According to LDA on r2SCAN+rVV10 geometries, an isolated slab with 6 metal-atom layers built from bulk ferroelectric Pca21 Hf₀.₅Zr₀.₅O₂ in the (001) orientation (polar axis c, Hf and Zr in alternate planes, 1×2 cell, with 2 × (OH⁻ added on the positive face and H⁺ added on the negative face), doped with 1 Ce for Hf per 53 Å² cell, dopants in the outermost cation layer at the polarization's negative face) (remark: not checked against measurements) has a dopant solution energy per Ce atom, fluorite CeO₂ consumed and monoclinic HfO₂ released of -0.542 eV per Ce.
According to rev-vdW-DF2, an ordered monolayer of the amine C10H6F17N (R-NH2 → RNH2*, R = 1H,1H,2H,2H-perfluorodecyl) on bare θ-TaN(0001), ending in Ta (remark: this kind of calculation missed its lab check) has a most favourable monolayer density in terms of energy per molecule (of 2.69, 3.36 and 3.84) of 3.36 molecules/nm².
According to r2SCAN ΔSCF on r2SCAN+rVV10 geometries, a surface Ga atom (bonded to 3 As, and to F of the adsorbate; 0.2 Å below the adsorbate-free surface's top heavy atom) beside reacted XeF2 (split into Xe (with no bond to the surface), F (on Ga) and F (on As)) on pristine GaAs (110) facet (θ = 0.74 nm⁻²) (remark: its lab check passed, but had no case like this; its calibration, in a metal, may not carry over; other products may be lower) has a Ga 2p3/2 core ionization energy (relative to the vacuum level of the surface with no adsorbate, calibrated using one experimental peak) of 1121.78 eV.
At the HSE06 level, a Ge vacancy with added H near the interface of pseudomorphic Si0.5Ge0.5 on Si(001) (3.5 Å deep in Si₀.₅Ge₀.₅, measured from interface 1) (remark: one site in one model; this method missed its lab check) shows a 29Si isotropic hyperfine interaction at the main spin-bearing atom, charge state -2 of -423.4 MHz.